DFT results

optB88-vdW//rev-vdW-DF2 gives *NH$_{2}$NH → *NHNH + *H over Ir(211) (remark: the same calculation in rev-vdW-DF2 missed its lab check) a transition-state energy relative to the adsorbed reactant of 0.77 eV.
optB88-vdW//rev-vdW-DF2 gives the dissociation step *CH$_{2}$C(O)NC → *CH$_{2}$CO + *CN on the (111) facet of Ni (remark: the same calculation in rev-vdW-DF2 missed its lab check) a transition-state energy relative to the adsorbed reactant of 0.56 eV.
r²SCAN+rVV10//rev-vdW-DF2 predicts that the dissociation of SiI$_{2}$N(C(CH$_{3}$)(NCH$_{3}$))(CH$_{3}$)* into Me-amd* and SiI$_{2}$* on Si-terminated CoSi$_{2}$(111) (Me-amd: N,N'-dimethylacetamidinate) (remark: the same calculation in rev-vdW-DF2 missed its lab check) has a transition-state energy relative to the adsorbed reactant of 0.62 eV.
RPBE//rev-vdW-DF2 gives CCHCHCHC* → CHCHCHC* + C* on Ru/Si-terminated RuSi(110) (CsCl structure) a transition-state energy relative to the adsorbed reactant of 1.73 eV.
r²SCAN+rVV10//rev-vdW-DF2 predicts that the splitting of surface-bound CH$_{3}$NH into surface-bound CH$_{2}$NH and one hydrogen adatom on the silicon/titanium-terminated (131) face of C54 TiSi$_{2}$ (a-axis shortest, c-axis longest) (remark: the same calculation in rev-vdW-DF2 missed its lab check; the barrier may be too low, as DFT didn't follow the whole path) has a transition-state energy relative to the adsorbed reactant of 1.14 eV.
optB88-vdW//rev-vdW-DF2 gives the reaction Ru(cyclo[CH2CHCHCHCHCH])(CO)3* → Ru(CO)3* + cyclo[CH2CHCHCHCHCH]* on Ru(10-11) (remark: the same calculation in rev-vdW-DF2 missed its lab check; the barrier may be too low, as DFT didn't follow the whole path) a transition-state energy relative to the adsorbed reactant of 0.09 eV.
r²SCAN+rVV10//rev-vdW-DF2 gives dissociative splitting of Si$_{2}$(ads) to 2 Si(ads) over Al-terminated Al$_{3}$Ta (110) (remark: the same calculation in rev-vdW-DF2 missed its lab check) a transition-state energy relative to the adsorbed reactant of 0.75 eV.
RPBE//rev-vdW-DF2 predicts that the reaction SiHF* → SiH* + F* on Si-terminated Mo5Si3(110) has a transition-state energy relative to the adsorbed reactant of 0.95 eV.
r²SCAN+rVV10//rev-vdW-DF2 gives H atom transfer from adsorbed CH$_{2}$C(CH$_{2}$)N to the Al-terminated θ-CuAl$_{2}$(001) surface, leaving CH$_{2}$C(CH)N* (remark: the same calculation in rev-vdW-DF2 missed its lab check; the surface itself rearranges) a transition-state energy relative to the adsorbed reactant of 2.06 eV.
optB88-vdW//rev-vdW-DF2 predicts that the cleavage of adsorbed Si$_{2}$Cl$_{6}$ into 2 surface-bound SiCl$_{3}$ fragments on the silicon-terminated (011) surface of PtSi (unit cell with b < a < c) (remark: the same calculation in rev-vdW-DF2 missed its lab check; DFT didn't follow the whole path) has a transition-state energy relative to the adsorbed reactant of 0.51 eV and an apparent activation barrier, referenced to the gas-phase reactant of -0.16 eV.
rev-vdW-DF2 gives the surface reaction MoO$_{2}$(NH$_{2}$)Br$_{2}$(ads) → MoO$_{2}$(NH)Br$_{2}$(ads) + H(ads) on the Mo/N-terminated (001) plane of β-Mo$_{2}$N (remark: this method missed its lab check) a transition-state energy relative to the adsorbed reactant of 1.62 eV.
rev-vdW-DF2 gives Mo(CO)₄(a) → Mo(CO)₃(a) + CO(a) on the molybdenum (111) surface (remark: this method missed its lab check) a transition-state energy relative to the adsorbed reactant of 0.06 eV.